DFT results

* LaTaO4 (space group Cmc21): MACE-MPA-0 (machine-learned potential) E − E(Pbca) -15.97 meV atom⁻¹
* Gd2S3-type Sc2O3 (space group Pnma): SevenNet-0 (machine-learned potential) E − E(Pbca) 109.8 meV atom⁻¹